Calculated properties

* In2AlPAs2 [Cm], (010) surface, 6.2 Å film: DFT-LDA γ_surf 0.82 J/m²
* In2O3 [Pbcn]: PBE+D3(BJ) (remark: doubtful: it includes the strain energy of another functional's geometry) E_f -1.60 eV atom⁻¹ [measured: In2O3 (Ia-3): formation enthalpy -221.5 kcal/mol (298 K)]
* cubic PdSe2, neutral V(Pd), 24-atom host supercell: WC electronic density of states near the Fermi level (within about 0.4 eV) 0.575 states/eV per atom
* FeCoB2(100) slab [Pmn21], 9.0 Å thick film: DFT (PBE) nearest-neighbor distance averaged over all atoms 1.934 Å, separation of the film's two opposite outermost atomic planes 7.409 Å, minimum nearest-neighbour distance 1.786 Å